Calculated properties

When Al on Zr's site next to N on O's site in monoclinic ZrO2 [P21/c] (charge +3, spin 1/2, on the O site with 3 Zr at a mean 2.09 Å, about C1 symmetry, nucleus: Al with 4 O at 1.81 to 1.89 Å and 1 N at 1.92 Å, part of the defect, 1.92 Å from the atom with the most spin) is calculated with PBEsol on HSE06 geometries (remark: the isotropic part lacks core polarization), the ²⁷Al isotropic hyperfine coupling constant is 23.2 MHz and the ²⁷Al anisotropic hyperfine constant b (A∥ = a + 2b) is 3.85 MHz.

We ran LAK on r²SCAN geometries on a Zn atom (bonded to 4 O; 2.60 Å from the defect) at an O vacancy holding one H (charge -1; as H on metal; the missing O was bonded to 1 In, 1 Ga and 2 Zn; nearest metals Zn at 1.6 Å, Zn at 1.8 Å, Ga at 2.2 Å, In at 2.3 Å and Zn at 2.6 Å) in amorphous In-Ga-Zn-O (In:Ga:Zn = 1:3:6) (remark: such values missed their lab check; a learned potential made the glass; it may ionize in a larger cell; metals trap two of the electrons, and in HSE06 such forms are almost never as stable as charge +1) and found that its zinc-67 quadrupolar coupling C_Q is 18.0 MHz.